r²SCAN run on zinc-blende GaAs (space group F-43m), Mg on Ga's site next to N on As's site, charge -1 (remark: such values missed their lab check, which had only other elements; one k-point can split like atoms by about 0.3 eV) finished: initial-state Ga 2p core-level binding-energy shift relative to the perfect crystal, averaged over 3 atoms 2.5 Å from the defect center = 0.08 eV, initial-state Ga 2p core-level binding-energy shift relative to the perfect crystal, averaged over 5 atoms 4.3 Å from the defect center = -0.35 eV